Task: estimate the LAK on r2SCAN geometries result for an O atom (neighbours In at 2.11 Å (which has 5 O), In at 2.23 Å (6 O), In at 2.25 Å (6 O), In at 2.33 Å (4 O); 3.52 Å from the defect) at an O vacancy (charge +1; the missing O was bonded to 3 In; nearest metals In at 2.1 Å, In at 2.3 Å, In at 2.4 Å, Ga at 3.6 Å and Zn at 3.7 Å) in a-InGaZnO4 (low density, 5.53 g/cc) (remark: not checked against measurements; a learned potential made the glass; this form is never the stable one in HSE06).
Answer: A_iso(¹⁷O) -65.0 MHz, smallest-magnitude ¹⁷O A-tensor principal component -57.4 MHz, principal value of A(¹⁷O) with the second-largest magnitude -57.8 MHz and principal ¹⁷O hyperfine coupling constant of largest magnitude -79.7 MHz

Q: What does r2SCAN+rVV10 give for Hf(NO3)4 adsorbed on a full inhibitor layer of (dimethylamino)trimethylsilane (bound by SiMe3(NMe2) + H* → SiC3H9* + C2H7N; 2.8 per nm²) on non-crystalline SiO2 with 4.1 surface OH groups per square nanometer (1.45 nm² supercell) (remark: not checked against measurements; one patch of a glass that a learned potential made; the slab has a lower form)?
A: The E_ads of the molecule (negative = bound) is -0.72 eV.

Task: estimate the rev-vdW-DF2//r2SCAN+rVV10 result for SiPh(OMe)3 adsorbed on amorphous HfO2 with 6.7 OH per nm² (undissociated, 0.42 molecules/nm²) (remark: not checked against measurements; one small patch, and a learned potential made the glass).
Answer: adsorption energy E_ads (negative = exothermic) -1.25 eV